Computed values

ordered Ta₀.₂₅Nb₀.₇₅N (space group C2/m); MACE-MPA-0 (machine-learned potential); VRH shear modulus G: 79.75 GPa; Hill-averaged Young's modulus: 218.1 GPa; ν_VRH: 0.367; longitudinal sound velocity v_l (polycrystalline): 6.295 km/s; aggregate shear-wave velocity V_S: 2.884 km/s; Debye temperature (elastic): 433.0 K
ordered Ba₀.₅Sr₀.₅Hf₀.₅Ti₀.₅O₃ (space group P4₂/mmc); SevenNet-l3i5 (machine-learned potential); VRH shear modulus G: 97.49 GPa; Hill-averaged Young's modulus: 243.8 GPa; highest zone-center phonon frequency of the computed cell: 813.1 1/cm; ΔE relative to the F4̄3m configuration: 7.996 meV per atom